MnNi₂ in I4₁/amd; MACE-MPA-0 (machine-learned potential) (remark: without LO-TO splitting); highest-frequency Γ mode without LO–TO splitting: 260 1/cm
Hg2SiTe4 in I-42m; DFT-PBEsol (remark: without LO-TO splitting); highest-frequency Γ mode without LO–TO splitting: 353 1/cm